Ru2NiB2 [P4/mbm], neutral B vacancy, 40-atom cell, from the pure elements; GGA-PBEsol; formation energy 0.84 eV
monoclinic Pd₇Cu₃ [C2/m, monoclinic], neutral missing palladium atom (v_{Pd}) (site 1 of 4), 30-atom cell, Pd-rich growth conditions; HSE (remark: doubtful: it includes the strain energy of another functional's geometry); formation energy 1.25 eV
CoPSe [P213], neutral Co-on-P antisite, 48-atom cell, from the pure elements; GGA-PBEsol; formation energy 3.18 eV
trigonal ordered GaP₀.₆₂₅As₀.₃₇₅ [P3m1, trigonal], neutral phosphorus-on-gallium antisite (P_{Ga}) (site 3 of 8), 48-atom supercell, elemental reference states; MACE-MPA-0+D3(BJ) (machine-learned potential); formation energy 1.65 eV
In2Ga6P7As [Cm], neutral P-on-Ga antisite (site 4 of 4), 32-atom cell, from the pure elements; GGA-PBEsol (remark: doubtful); formation energy 2.36 eV
tetragonal Sc₅In₂Al [I4/mmm, tetragonal], neutral interstitial scandium (Scᵢ), 32-atom supercell, elemental reference states; LDA (remark: doubtful: it includes the strain energy of another functional's geometry); formation energy 0.95 eV
MnCu2Ga [P4/mmm], neutral Cu-on-Mn antisite, 32-atom cell, from the pure elements; r²SCAN; formation energy 0.31 eV
trigonal TlGeVCl₆ [P312, trigonal], neutral oxygen interstitial (Oᵢ), 27-atom supercell, elemental reference states; r2SCAN+rVV10 (remark: doubtful: it includes the strain energy of another functional's geometry); formation energy -0.05 eV
monoclinic Cu₄Zn₈Sn [C2/m, monoclinic], neutral tin-on-copper antisite (Sn_{Cu}), 26-atom supercell, elemental reference states; GGA-PBEsol; formation energy 1.66 eV
rhombohedral Mg₂CdZn₅O₈ [R3m, rhombohedral], neutral interstitial cadmium (Cdᵢ), 48-atom supercell, elemental reference states; r2SCAN+D3(BJ)-ATM; formation energy 3.33 eV
rhombohedral Sc₃Rh₄Ga [R3̄m, rhombohedral], neutral missing gallium atom (v_{Ga}), 32-atom supercell, elemental reference states; GGA-PBEsol; formation energy 3.22 eV
α-potassium lutetium tungstate, neutral missing oxygen atom (v_{O}) (site 4 of 4), 24-atom supercell, elemental reference states; SOGGA (remark: doubtful: it includes the strain energy of another functional's geometry); formation energy 5.66 eV
SnSi4 [Cm], neutral Si interstitial, 30-atom cell, Sn-rich; GGA-PBEsol; formation energy 2.35 eV
cubic ordered YSe₀.₇₅S₀.₂₅ [Pm3̄m, cubic], neutral missing selenium atom (v_{Se}), 32-atom supercell, elemental reference states; r²SCAN; formation energy 3.93 eV
tetragonal AgCuHgSnTe₄ [I4̄, tetragonal], neutral missing tin atom (v_{Sn}), 32-atom supercell, elemental reference states; HSE (remark: doubtful: it includes the strain energy of another functional's geometry); formation energy 3.50 eV
hexagonal SrAg₃Ga₂ [P6/mmm, hexagonal], neutral missing strontium atom (v_{Sr}), 36-atom supercell, elemental reference states; r²SCAN; formation energy 2.17 eV
tetragonal Pd₅AuIn₂ [I4/mmm, tetragonal], neutral missing gold atom (v_{Au}), 32-atom supercell, elemental reference states; PET-OMAD-S (machine-learned potential); formation energy 1.33 eV
trigonal Li₂SrSe₂ [P3̄m1, trigonal], neutral interstitial strontium (Srᵢ), 30-atom supercell, elemental reference states; vdW-DF2 (remark: doubtful: it includes the strain energy of another functional's geometry); formation energy 3.94 eV
BaAuZn2Ge [I4mm], neutral Zn vacancy, 25-atom cell, from the pure elements; PET-OMat-S (machine-learned potential); formation energy 0.68 eV
tetragonal V₆MoFe [P4/mmm, tetragonal], neutral iron-on-vanadium antisite (Fe_{V}) (site 2 of 3), 32-atom supercell, elemental reference states; r2SCAN-L (remark: doubtful: it includes the strain energy of another functional's geometry); formation energy -0.40 eV
monoclinic NbW₃Se₆Te₂ [Pm, monoclinic], neutral lithium interstitial (Liᵢ), 24-atom supercell, elemental reference states; MS1 (remark: doubtful: it includes the strain energy of another functional's geometry); formation energy -1.14 eV
Sc6As3SeS2 [C2/m], neutral Sc-on-As antisite (site 2 of 2), 36-atom cell, from the pure elements; HSE (remark: doubtful: it includes the strain energy of another functional's geometry); formation energy 6.05 eV
tetragonal Sr₂MnTe₂F₂ [P4̄m2, tetragonal], neutral missing strontium atom (v_{Sr}), 28-atom supercell, elemental reference states; GGA-PBEsol; formation energy 5.26 eV
monoclinic Li₄Ba₃Bi₄ [C2/m, monoclinic], neutral interstitial lithium (Liᵢ), 33-atom supercell, elemental reference states; r²SCAN; formation energy 0.06 eV